1. hcp cobalt, complex of substitutional molybdenum and a monovacancy, in the lowest form on its migration path: RPBE on-site magnetic moment of the solute -0.7 μB, defect-induced magnetic moment change ΔM -5.4 μB
2. SiOCH model surface of methylated a-SiO<sub>2</sub> (2.8 Si-CH<sub>3</sub>/nm², 1.4 OH/nm²), reaction O-H* + HfCp(OMe)3 → O-Hf(OMe)3* + CpH (HfCp(OMe)3 = (cyclopentadienyl)trimethoxohafnium), 1.45 nm² cell: HSE06-D3(BJ)//r2SCAN+rVV10 (remark: r2SCAN+rVV10 missed its lab check on barriers; one patch of a glass that a learned potential made; the slab may have a lower form) activation energy E<sub>a</sub> referenced to the adsorbed state 1.07 eV, apparent activation energy relative to the separated reactants -0.07 eV
3. amorphous InGaZnO4 of low density (4.75 g/cm³), O atom (bonded to 1 In and 2 Ga at 1.82 to 2.27 Å), defect-free, quenched sample 5: HSE06 on r2SCAN geometries (remark: such values missed their lab check; a learned potential made the glass) C_Q(¹⁷O) 4.82 MHz
4. reaction Ru(C6H6)* + O* → Ru(cyclo[CCHCHCHCHCH])* + OH* on Ru(10-11): r2SCAN+rVV10//rev-vdW-DF2 (remark: the same calculation in rev-vdW-DF2 missed its lab check) E<sub>a</sub> relative to separately adsorbed reactants 1.69 eV
5. monoclinic Hf<sub>0.5</sub>Zr<sub>0.5</sub>O<sub>2</sub> (P21/c), clamped to the polar phase's (001) plane at 0% biaxial strain, in its own lowest orientation, one quasi-random Hf16Zr16O64 cell: HSE06 on r2SCAN+rVV10 geometries (remark: not checked against measurements) energy relative to the polar orthorhombic Pca2_1 film -55.8 meV per formula unit
6. corundum (alumina), antimony atom occupying an aluminum lattice site, net spin 1 μB at charge -3 and 0 μB at charge -4, in a metastable form at charge -4: DD-r2SCAN (remark: one charge is never the lowest (negative U); an unsure charge correction; such values missed their lab check) lattice relaxation energy in charge state -3, starting from the relaxed structure of charge state -4 1.71 eV, Huang-Rhys parameter for charge state -3, from the relaxed geometry of charge state -4 41, effective phonon frequency ħΩ for charge state -3 in the -3/-4 configuration coordinate diagram 35 meV, lattice relaxation energy in charge state -4, starting from the relaxed structure of charge state -3 1.75 eV, Huang-Rhys parameter for charge state -4, from the relaxed geometry of charge state -3 40, effective phonon frequency ħΩ for charge state -4 in the -3/-4 configuration coordinate diagram 38 meV
7. pseudomorphic V on clean Ta-terminated θ-TaN(0001), 1 monolayer: r2SCAN+rVV10 (remark: the slab's magnetism may be an artefact) work function 3.68 eV, closest film–substrate contact to Ta, first film layer 2.76 Å, Bader partial charge per atom in the first layer 0.11 e, magnitude of the Hirshfeld spin moment per top-layer atom 2.61 μB, top-layer d-band centroid relative to the Fermi energy 1.02 eV
8. 4H-silicon carbide, bismuth atom occupying a silicon lattice site, 4H polytype, hexagonal (h) Si site, charge +1, no free-carrier scattering, 1e20 defects/cm³: HSE06 (partly with r2SCAN force constants) + T-matrix and Boltzmann transport (remark: the same calculation in r2SCAN missed its lab check on dopants that give free carriers; from a small supercell, whose images affect the defect strongly) average phonon-defect scattering rate at 2 THz due to the mass difference only 5.1 ns⁻¹, average phonon-defect scattering rate at 3 THz due to the mass difference only 75 ns⁻¹, average phonon-defect scattering rate at 4 THz due to the mass difference only 880 ns⁻¹, average phonon-defect scattering rate at 6 THz due to the mass difference only 120 ns⁻¹, average phonon-defect scattering rate at 8 THz due to the mass difference only 62 ns⁻¹, average phonon-defect scattering rate at 12 THz due to the mass difference only 70 ns⁻¹
9. In-Ga-Zn oxide (amorphous, 1:1:4 metal atomic ratio), O atom (bonded to 4 Zn; 3.67 Å from the defect) at an O vacancy (charge +2; the missing O was bonded to 1 In, 1 Ga and 1 Zn; nearest metals Ga at 1.9 Å, In at 2.1 Å, Zn at 2.3 Å, Zn at 3.2 Å and Zn at 3.3 Å): DFT-r2SCAN (remark: such values missed their lab check; a learned potential made the glass; includes a lasting rearrangement of the glass) C_Q(¹⁷O) 1.33 MHz, η (EFG) 0.80
10. amorphous Al2O3 on amorphous InGaZn4O7, Al atom (bonded to 4 O at 1.79 to 2.08 Å and 1 H at 1.79 Å; bonded to the added H; 0.3 Å into the amorphous InGaZn4O7 from the interface) at an O vacancy with added 2 H (charge +2; 1.2 Å into the amorphous Al2O3 from the interface) in a stack: HSE06 ΔSCF (remark: atoms' shifts narrowly missed their lab check; one small model of the interface; includes a wider rearrangement of the stack; the frozen core made Al's shifts 12% off in test molecules) Al 2p core-level shift relative to the same atom in the defect-free structure 0.74 eV
11. clean TiN (100) facet, MoO2Cl2 adsorbed on a full inhibitor layer of acetylacetone (enol) (bound by Hacac → C5H7O2* + ½ H2; 3.4 per nm²), less one molecule per cell,, 1.78 nm² cell, gas at 10 Pa: transition-state theory on optB88-vdW//r2SCAN+rVV10 (remark: not checked against measurements; it binds more strongly between the inhibitors; the adsorbed precursor is ionized, so this holds only at about one per cell; with estimated vibrations) log10 of the equilibrium fractional coverage by the intact molecule at 400 °C, ignoring reactions -5.3
12. Si (silicon), complex of substitutional carbon and the fluorine interstitial, charge -1, Cs but nearly C2v symmetry: RPBE at r2SCAN's lattice mean C–Si distance over 2 neighbors of the defect C atom in a 64-site cell with one k-point 1.983 Å, minimum F-Si bond distance at the defect in the 64-site cell with one k-point 1.885 Å
13. O vacancy near the interface of amorphous Al<sub>2</sub>O<sub>3</sub> on bixbyite In<sub>2</sub>O<sub>3</sub>(001), 5.2 Å into the amorphous Al2O3 from interface 1, at a site bonded to 3 Al, Fermi level at the VBM of bixbyite In2O3, against O2 molecules: DFT-HSE06 (remark: one site in one model; not checked against measurements) E<sub>form</sub>(q = 0) 6.76 eV
14. Se vacancy in freestanding monolayer InSe: r2SCAN+rVV10 (remark: such values missed their lab check) (0/1-) charge transition level above the VBM 1.99 eV, (0/1-) charge transition level below the CBM 0.08 eV, charge-state transition energy E(0/-1) on the absolute vacuum scale -4.28 eV, (1-/2-) charge transition level above the VBM 2.72 eV, (1-/2-) charge transition level below the CBM -0.65 eV, charge-state transition energy E(-1/-2) on the absolute vacuum scale -3.55 eV
15. the gas-phase abstraction Ni(dmap)2 + OH → Ni(CH3N(CH3)CH2C(CH3)O)(dmap) + H2O, dmap: 1-dimethylamino-2-propoxide: ωB97X-D3(BJ) length of the reacting C–H bond in the first reactant 1.12 Å, C–H Mayer bond order in the first reactant (reacting bond) 0.91, Hirshfeld charge q_Ni in reactant 1 0.17 e, C Hirshfeld charge (reaction site, first reactant) 0.00 e
16. amorphous In-Ga-Zn oxide (In:Ga:Zn = 3:1:2), O atom (neighbours Zn at 2.02 Å (which has 4 O), Ga at 2.10 Å (5 O), In at 2.22 Å (6 O), In at 2.24 Å (6 O)), defect-free, quenched sample 2: LAK ΔSCF on r2SCAN geometries (remark: not checked against measurements; a learned potential made the glass) O 1s core-level binding energy shift relative to the O average in the defect-free film -0.18 eV
17. m-HfO<sub>2</sub> (P21/c) with 12.5 cat.% Ce clustered on adjacent cation sites, stress-free, Hf28Ce4O64 cell: DFT-HSE06 (remark: not checked against measurements) calculated band gap (counting any defect levels) 4.08 eV
18. thermal ALD of Ir on Ir(111) using sequential pulses of Ir(C<sub>2</sub>H<sub>4</sub>)<sub>2</sub>(acac), O<sub>2</sub> and CH<sub>3</sub>OH, doses: 10 Pa for 2 s then 100 Pa for 10 s then 100 Pa for 10 s, with 5 s purges, acac: acetylacetonate: a mean-field microkinetic model on r2SCAN+rVV10//rev-vdW-DF2 (worse than guessing on published processes) (remark: this model missed its lab check; depends on steps whose barriers are unknown; the model has no sink for the precursor's carbon, so any that stays limits growth; unlimited, CVD-like growth from an endless supply of gas, with solid C favoured) net Ir gain per ALD cycle at a substrate temperature of 400 °C 0.55 atoms/nm²
19. CH2CNH adsorbed on Si-terminated CoSi2(111): r2SCAN+rVV10//rev-vdW-DF2 (remark: the same calculation in rev-vdW-DF2 missed its lab check on binding energies) harmonic-oscillator adsorption free energy at 10 Pa, 200 °C -1.13 eV, harmonic-oscillator adsorption free energy at 10 Pa, 300 °C -0.84 eV, harmonic-oscillator adsorption free energy at 10 Pa, 400 °C -0.56 eV
20. HfO<sub>2</sub> (polar orthorhombic Pca2₁) doped with Ca on 3.12% of the cation sublattice and charge-balanced by vacancies on 1.56% of O sites, stress-free, one quasi-random Hf31CaO63 cell, uniform polarization reversal with the polar and spacer layers swapping roles: DFT (LDA) (remark: not checked against measurements) end-point energy difference of the switching path (final minus initial) at fixed dopant arrangement 20.2 meV per formula unit, ½ΔP on switching, c-axis component 52.7 μC/cm2
21. Cu (copper) (space group Fm-3m, no. 225), suspended (111)-oriented film, 0.83 nm in thickness,, 4 atomic layers, 300 K, current along [1-21]: PBEsol on rescaled r2SCAN geometries (remark: not checked against measurements) ballistic conductance per unit width 12.3 G₀/nm, ballistic conductance normalised to cross-sectional area 1.16 ×10¹⁵ S/m², per-area ballistic conductance ratio (G/A)/(G/A)_bulk 1.02, conductivity ratio σ/σ<sub>bulk</sub> assuming equal, constant relaxation times 0.985
22. GaN (space group F-43m), interstitial H at the intrinsic stacking fault on (111), charge +1: HSE06 on r2SCAN geometries (remark: not checked against measurements) minimum segregation energy over sites in the planar fault, for the side of the polar fault on which the defect has the lower energy, negative if bound to the fault 0.003 eV, minimum segregation energy over sites near the planar fault, for the side of the polar fault on which the defect has the lower energy, negative if bound to the fault -0.081 eV
23. sinoite (disilicon dinitride oxide), aluminum atom occupying a silicon lattice site, in its lowest form at each charge: DD-r2SCAN (remark: not checked against measurements) P<sub>min</sub> (q = -1, E<sub>F</sub> at VBM), lowest principal value of the elastic dipole tensor P<sub>ij</sub> (P > 0 for expansion) 5.7 eV, middle eigenvalue of the elastic dipole tensor, charge state -1, E<sub>F</sub> at the valence band maximum (positive for lattice expansion) 8.4 eV, largest principal value of the elastic dipole tensor in charge state -1 with the Fermi level at the VBM (positive for lattice expansion) 10.5 eV
24. the aqueous oxidation of the Si-H bond of Si(NH2)3-H (a cluster model of hydrogen-rich nitride or polysilazane) by HO2⁻, 3 further explicit waters, etchant at 1 mol/L, multistep oxidation: LC-ωPBE-D3(BJ)/SMD//B3LYP-D4 (remark: this method missed its lab check; the change with temperature is unreliable) decadic logarithm of the Eyring–Polanyi rate per bond in s⁻¹ at 80 °C with etchant at 1 mol dm⁻³ -1.9
25. the gas-phase dissociative ionization e⁻ + GaI2 → GaI + I⁺ + 2 e⁻: PBE0-D3(BJ)//ωB97X-D3(BJ) (remark: not checked against measurements) thermochemical threshold E<sub>th</sub>(0 K) 11.56 eV
26. β-Si<sub>3</sub>N<sub>4</sub>(0001) surface with 6.0 NH<sub>2</sub> and 6.0 NH groups per nm², Al atom (bonded to C and 2 Cl, and to N of the surface) of intact adsorbed AlMeCl2, coverage 0.67 per nm²: r2SCAN on r2SCAN+rVV10 geometries Bader charge on Al in the ground state 2.36 e, q<sub>Bader</sub>(Al) with the core hole (hole charge included) 2.52 e, adsorbate Bader electron gain in the core-hole state (overstates charge transfer) 0.19
27. wurtzite ZnO (space group P63mc), Nb on Zn's site: DD-RSH-CAM full width at half maximum of the emission band at 300 K for hole capture at charge +2 0.81 eV
28. adsorbate-free Rh(111), C atom (bonded to 3 H and C; one of 2 alike) of intact adsorbed AlMe2(OiPr), coverage 1.01 per nm²: r2SCAN ΔSCF on r2SCAN+rVV10 geometries (remark: not checked against measurements; partly dissociated, with a bond stretched by over 18%; at best metastable, as a reacted form is lower) core-level C 1s binding-energy shift (relative to C bonded to 3 H and C in gaseous AlMe2(OiPr), after adding the adsorbate-free surface's work function) -0.85 eV, initial-state part of the C 1s shift (relative to C bonded to 3 H and C in gaseous AlMe2(OiPr), after adding the adsorbate-free surface's work function) 1.17 eV, final-state (screening) part of the C 1s shift (relative to C bonded to 3 H and C in gaseous AlMe2(OiPr), after adding the adsorbate-free surface's work function) -2.02 eV
29. gaseous La(SH)2⁻, singlet, anion of: bis(sulfanyl)lanthanum: PBE0-D3(BJ)//ωB97X-D3(BJ) (remark: a ground state's spin is unsure) S–T gap E<sub>triplet</sub> − E<sub>singlet</sub> (without ZPVE) 0.16 eV
30. dissociation step *CC(O)O → *CO<sub>2</sub> + *C on the (110) facet of Mo: RPBE//rev-vdW-DF2 (remark: not checked against measurements) energy of reaction with all species adsorbed separately -0.41 eV
31. Ta(110) at a terrace loading of 0.8 Cl/nm², etch step *TaCl3 + *Cl → TaCl4(g) (the Ta is an adatom, and takes Cl from the terrace), 1.23 nm² cell: transition-state theory on RPBE//r2SCAN+rVV10 (remark: not checked against measurements; a higher saddle may lie on the way; its electronic state is in doubt; the products lie above the transition state) log10(k [s⁻¹]) of the activated step at 25 °C 2.2, log10(k [s⁻¹]) of the activated step at 250 °C 6.8, log10(k [s⁻¹]) of the activated step at 600 °C 9.3
32. interstitial oxygen near the interface between amorphous SiO<sub>2</sub> and the underlying amorphous InGaZnO<sub>4</sub>, 1.6 Å into the amorphous SiO2 from interface 2, bonded to 2 O at charge +2, bonded to 2 Si at charge -2: DFT-HSE06 (remark: one site in one model; shallow levels aren't counted; the defect moves or rebonds away from this site) most stable defect charge state with the Fermi energy at the amorphous InGaZnO<sub>4</sub> valence-band edge 0.00 e, most stable charge state when E<sub>F</sub> lies at the CBM of a-InGaZnO<sub>4</sub> -2 e